| Compound | Space group | System | Functional | Result |
|---|---|---|---|---|
| SnPtO4 | I41md | - | r²SCAN+rVV10 | calculated smallest direct gap 1.328 eV |
| InBiS$_{2}$ | #12 | (010) face, 5.6 Å film | DFT-PBEsol | electron affinity (EA) 4.6 eV |
| K$_{2}$CdSiTe$_{4}$ | #121 | (100) face, 12.7 Å film | DFT-HSE06 | mean nearest-neighbor separation 2.832 Å; extent of the slab's atomic coordinates along the surface normal 11.57 Å; minimum atomic pair distance r$_{min}$ 2.527 Å |
| TiNi$_{2}$Al | #194 | neutral point defect Ni$_{\mathrm{Ti}}$, 32-atom cell, from the pure elements | r²SCAN+rVV10 | formation energy 2.1 eV |